DFT results

Mg4Se2IBr3 in Cm / HSE06+D3(BJ) (remark: doubtful: it includes the strain energy of another functional's geometry) / energy of mixing from Mg2SeI2 and Mg2SeBr2 in the P-3m1 structure: 3.645 meV/atom